{"formula": "gas-phase reaction e + SiHFBr2 → SiHBr2 + F⁺ + 2e", "xc": "ωB97M-V//ωB97X-D3(BJ)", "remark": "not checked against measurements", "thermochemical threshold energy at 0 K [eV]": 23.95}